First-principles data

[PBEsol] IrPt2NiAl4 (Pmm2), on the lattice of IrCo2NiAl4: density of states within about 0.2 eV of the Fermi energy = 0.341 states/eV per atom